Simulation summary

At the HSE06 on r2SCAN geometries level, an O atom (bonded to 2 In and 1 Zn; 1.82 Å from the defect) at interstitial H (charge -1; as a hydroxyl; nearest metals Ga at 2.5 Å, In at 2.6 Å, Zn at 2.8 Å, Zn at 2.9 Å and In at 3.1 Å) in amorphous InGaZnO4 (a-InGaZnO4) (remark: such values missed their lab check; a learned potential made the glass; it may ionize in a larger cell; metals trap two of the electrons, and in HSE06 such forms are almost never as stable as charge +1) shows a ¹⁷O quadrupole coupling constant (C_Q) of 3.64 MHz.